Rh [Fm-3m], decohesion at a (111) layer of vanadium atoms substituting for rhodium, V coverage 4.0 atoms nm⁻² or 1 per 4 primitive 1×1 cells, no net cell charge, cleavage through a 2.19 Å interlayer gap; RPBE on rescaled r2SCAN geometries (remark: not checked against measurements; may be of another magnetic state); change in the rigid work of separation per V atom (from the pure crystal's) 0.62 eV; peak traction (in rigid separation, estimated at r2SCAN's peak opening) 31.4 GPa; relative change in the peak traction (from the pure crystal's, estimated at r2SCAN's peak opening) 5.3 %